DFT results

Crystal, Space group, Case, Functional, Remark, Work function [eV]
Rh2Ge, Pnma, "(100) surface, 10.8 Å film", r2SCAN+SOC, -, 4.56
ZrTiSi, #139, "(001) surface, 14.7 Å thick film", r2SCAN+SOC, -, 3.24
ScTiCo2, -, "slab cut parallel to the (110) plane, thickness t ≈ 8 Å", r2SCAN meta-GGA, doubtful, 3.98
Ir4Al, -, "slab cut parallel to the (100) plane, slab thickness ca. 9 Å, Miller indices {310} in the underlying cubic lattice, Co substitution at the outermost Ir positions", HSE12s, doubtful, 4.50
Pd4Au5, -, "slab cut parallel to the (100) plane, slab thickness ca. 8 Å, Miller indices {110} in the underlying cubic lattice, Zn substitution at the outermost Au positions", HSE12s+SOC, -, 4.65
Ba2YMoO6, Fm-3m, "(110) surface, 5.9 Å film", r2SCAN meta-GGA, -, 3.14
Hf4RhPd, #65, "(100) surface, 4.6 Å thick film", r2SCAN meta-GGA, -, 3.92
YMnFeGe2, I-4m2, "(100) surface, 3.9 Å film", DFT (PBEsol), -, 4.12
CoNi2Sn4, #12, "(110) surface, 11.3 Å thick film", WC, -, 4.31
PdAuIn2, #164, "(10-10) surface, 3.6 Å thick film", BEEF-vdW, doubtful, 4.24
BaGa2Ge2, #164, "(10-11) surface, 10.0 Å thick film", EV93, doubtful, 2.83
PdCu5Zn6, #65, "(010) surface, 11.4 Å thick film", HSE06 hybrid DFT, -, 4.36